At the HSE06 hybrid DFT level, HfZrMoN3 (P63mc) shows a theoretical bandgap energy of 0.00 eV.